* ScAg3Zn2 (space group P63/mmc), (10-10) surface, 3.9 Å film: DFT-r2SCAN (remark: doubtful) mean density of states in a window of roughly ±0.2 eV centred on E$_F$ 0.544 states/eV per atom
* Fe15 Si1 (space group Pm$\bar{3}$m, #221): DFT-PBEsol mean density of states in a window of roughly ±0.4 eV centred on E$_F$ 0.933 states/eV per atom, spin polarisation near the Fermi level 24.75 %, maximum atom-resolved spin moment 2.337 μ_B
* Hf2MoPd (space group P4/mmm), (110) surface, 7.0 Å film: MS1 WF 4.2 eV
* cubic perovskite SrSiO$_3$, Ba on the Sr site, 1 in every 8 substituted: DD-PBE0+SOC theoretical largest eigenvalue gap in the neighborhood of the Fermi level 5.500 eV, theoretical energy separation between the highest filled and lowest empty states 5.500 eV
* ordered Sn$_{0.125}$Ge$_{0.75}$Si$_{0.125}$ (space group I$\bar{4}$, #82), Ga on the Ge site (site 3 of 3), 1 in every 24 substituted: DFT-r2SCAN cell length a 5.738 Å, cell length c 11.56 Å, ⟨d$_{NN}$⟩ (dopant site, 4-fold coordination) 2.442 Å, volume change per atom 0.028 %
* Hf1 N1 Nb2 (space group P4/nmm, #129), (100) facet, 8.1 Å slab: mBEEF (remark: doubtful: it includes the strain energy of another functional's geometry) surface formation energy 2.3 J m-2
* O4 Sn1 Sr2 (space group P4$_2$/ncm, #138): r²SCAN+rVV10 formation energy from the elements -2.7 eV atom⁻¹
* zircon-type GdVO$_4$, (100) facet, 10.8 Å slab: PET-OMat-S (machine-learned potential) surface formation energy 0.5 J m-2
* Ag1 Cu2 La8 (space group C2/m, #12): DFT-PBEsol mean density of states in a window of roughly ±0.4 eV centred on E$_F$ 1.109 states/eV per atom, G$_{VRH}$ 14.76 GPa, Hill Young's modulus E$_H$ 39.11 GPa, Voigt-Reuss-Hill Poisson ratio ν$_{VRH}$ 0.325, longitudinal sound velocity v$_l$ (polycrystalline) 2.828 km/s, shear sound speed (polycrystalline) 1.440 km/s
* Au1 Br4 I1 K2 (space group C2/m, #12): DFT-r2SCAN (remark: doubtful) effective mass of electrons 0.16 m_e
* Ce2 N2 Se1 (space group P$\bar{3}$m1, #164), (10$\bar{1}$1) facet, 6.1 Å slab: DFT-r2SCAN VBM depth below vacuum 2.8 eV
* Al1 Co2 Ga1 Ir2 Ti2 (space group P$\bar{4}$m2, #115), neutral antisite Co on the Ti sublattice (site 1 of 2), cell size N$_{atoms}$ = 32: DFT-PBEsol mean density of states in a window of roughly ±0.4 eV centred on E$_F$ 0.551 states/eV per atom, spin polarisation near the Fermi level 20.07 %, total magnetic moment per cell 9.052 μ_B, maximum atom-resolved spin moment 1.309 μ_B
* Co2 Cu4 Pt1 (space group P1, #1): MACE-MPA-0 (machine-learned potential) bulk modulus K 158 GPa
* Ag1 Cl6 Li2 Tl1 (space group R3, #146), In on the Tl site, 1 in every 4 substituted: DFT-r2SCAN cell length a 6.539 Å, cell length c 17.98 Å, ⟨d$_{NN}$⟩ (dopant site, 6-fold coordination) 2.541 Å, volume change per atom -0.587 %
* Al4 Co2 Ni1 Ru1 (space group P4/mmm, #123), neutral Ru vacancy, 32-atom supercell, elemental reference states: DFT (LDA) (remark: doubtful: it includes the strain energy of another functional's geometry) E$_f$ 2.0 eV
* Mo1 Nb2 Se8 W1 (space group Pmm2, #25): HSE06+D3(BJ) theoretical band-gap energy 0.0 eV
* Te1 Ti1 (space group Pnma, #62): LDA (VWN) mean density of states in a window of roughly ±0.4 eV centred on E$_F$ 0.801 states/eV per atom
* ordered Ta$_{1.5}$Nb$_{0.5}$O$_5$ (space group Cm, #8), N on the O site (site 8 of 8), dopant: N, 10%: evGW@r²SCAN theoretical largest eigenvalue gap in the neighborhood of the Fermi level 2.792 eV, theoretical energy separation between the highest filled and lowest empty states 2.792 eV
* Cr1 Mo7 (space group R$\bar{3}$m, #166): DFT-r2SCAN cell length a 8.812 Å, cell length c 10.82 Å
* In1 Ni2 O4 (space group I4$_1$/amd, #141), Mn on the Ni site, 1 in every 8 substituted: DFT-HSE06 (remark: doubtful: the cells may be in different spin or electronic states, so their differences needn't come from the stated change) energy of substitution -3.9 eV
* As2 Ga2 In3 Sb3 (space group C2, #5), Ge on the As site (next to 4 In), 1 in every 6 substituted: SCAN+rVV10 (remark: doubtful: it includes the strain energy of another functional's geometry) energy of substitution 1.0 eV
* RbKZnSi (space group Amm2): SevenNet-0+D3(BJ) (machine-learned potential) G$_{VRH}$ 6.24 GPa, Hill Young's modulus E$_H$ 16.68 GPa, highest phonon frequency at q = 0 for the cell used in the calculation 315.1 cm-1, Voigt-Reuss-Hill Poisson ratio ν$_{VRH}$ 0.336, longitudinal sound velocity v$_l$ (polycrystalline) 2.939 km/s, shear sound speed (polycrystalline) 1.461 km/s
* Gd1 Rb1 Te4 (space group P4/nbm, #125), (100) facet, 13.5 Å slab: TASK maximum atom-resolved spin moment 6.807 μ_B
* Mg1 S3 Y2 (space group P$\bar{3}$m1, #164), (10$\bar{1}$0) facet, 9.8 Å slab: DFT-PBEsol WF 3.7 eV
* Zr2WVC4 (space group R3m), (11-20) surface, 6.3 Å film: DFT-r2SCAN surface formation energy 2.8 J m-2
* LaYAgAl (space group P4mm), (110) surface, 7.6 Å film: SevenNet-0 (machine-learned potential) surface formation energy 0.7 J m-2
* LaRhGa4Si2 (space group P4/mmm): DFT-PBEsol bulk modulus K 102 GPa
* CaZnIn (space group P-62m): r²SCAN+rVV10 volume per atom 24 Å³/atom
* Ga2BAs2Sb (space group Imm2): BEEF-vdW theoretical band-gap energy 0.5 eV
* Ni2 Si1 (space group Pmmn, #59): DFT-r2SCAN mean density of states in a window of roughly ±0.4 eV centred on E$_F$ 0.413 states/eV per atom
* ThZn4 (space group I4/mmm): DFT-HSE06 (remark: doubtful: it includes the strain energy of another functional's geometry) formation energy from the elements -0.3 eV atom⁻¹
* Cu1 Pd3 Pt2 (space group P4/mmm, #123), (110) facet, 5.8 Å slab: r²SCAN+SOC mean density of states in a window of roughly ±0.2 eV centred on E$_F$ 1.260 states/eV per atom